First-principles data

HSE06 gives tetragonal As4BeCdSi2 (I-4) a softest optical mode frequency at q = 0 (negative if unstable) of 79.35 cm⁻¹.
HSE06 gives trigonal Ga3NPSb (P3m1) (at 4 GPa) a softest optical mode frequency at q = 0 (negative if unstable) of 45.28 cm⁻¹.
MACE-MPA-0 (machine-learned potential) predicts that Nb3V3C2N4 (P3m1) has a softest optical mode frequency at q = 0 (negative if unstable) of 48.40 cm⁻¹.
PBEsol predicts that trigonal AuLuY2Zn2 (P-3m1) has a softest optical mode frequency at q = 0 (negative if unstable) of 45.70 cm⁻¹.
PBEsol predicts that orthorhombic CaClCs2I3 (Immm) has a softest optical mode frequency at q = 0 (negative if unstable) of 12.74 cm⁻¹, an orientationally averaged electronic relative permittivity ε_r,∞ of 3.170 and a polarization-averaged long-wavelength refractive index of 1.780.
PBEsol gives hexagonal Ca3NP (P63/mmc) a softest optical mode frequency at q = 0 (negative if unstable) of -35.29 cm⁻¹.
HSE06 predicts that tetragonal CoCuGa2 (I-4m2) has a softest optical mode frequency at q = 0 (negative if unstable) of 107.6 cm⁻¹.
HSE06 gives monoclinic As3Ba3In2P (C2) (at 1 GPa) a softest optical mode frequency at q = 0 (negative if unstable) of 42.18 cm⁻¹.
PET-MAD-S 1.6 (machine-learned potential) gives SnZn3Se3Te (R3m) a softest optical mode frequency at q = 0 (negative if unstable) of -42.35 cm⁻¹.
optPBE-vdW gives TiPt2Ni (P4/mmm) (on the lattice of ZrPt2Ni) a softest optical mode frequency at q = 0 (negative if unstable) of 51.61 cm⁻¹.
PBEsol gives monoclinic Al2Bi3Ga3Sb2 (C2) (+2.4% biaxial strain in the (001) plane, other dimensions held) a softest optical mode frequency at q = 0 (negative if unstable) of 50.39 cm⁻¹.
PBEsol gives trigonal Al4BInSb6 (P3m1) a softest optical mode frequency at q = 0 (negative if unstable) of 26.70 cm⁻¹.
r2SCAN predicts that tetragonal BIn2P3 (I-4m2) has a softest optical mode frequency at q = 0 (negative if unstable) of 57.93 cm⁻¹, an orientation-averaged phonon thermal conductivity at 300 K of 12.89 W m⁻¹ K⁻¹, a 300 K lattice thermal conductivity (LTC) transverse to the c axis of 13.63 W m⁻¹ K⁻¹ and a mean κ_lat of the monoisotopic crystal at T = 300 K of 12.94 W m⁻¹ K⁻¹.
LDA gives tetragonal CrV3 (P4/mmm) a softest optical mode frequency at q = 0 (negative if unstable) of 145.4 cm⁻¹.
rev-vdW-DF2 gives orthorhombic NiSi (Pmmn) (+3.38% shear strain between [001] and [010]) a softest optical mode frequency at q = 0 (negative if unstable) of 178.4 cm⁻¹.
HISS gives BaYZn4 (Immm) (remark: doubtful: it relaxed to a cell whose proportions differ from the given one's by over 8%) a softest optical mode frequency at q = 0 (negative if unstable) of -60.49 cm⁻¹.